Computed values

formula, space group, theory, ωp [eV], square root of the mean-square Fermi velocity [×10⁵ m/s], ρλ [×10⁻¹⁶ Ω m²], lowest plasma frequency ωp [eV], Drude plasma energy (maximum over directions) [eV], ρ × λ (best axis) [×10⁻¹⁶ Ω m²]
LaEu3Si4, "Pmm2, No. 25", r2SCAN, 1.95, 2.57, 37.3, 1.24, 2.84, 17.9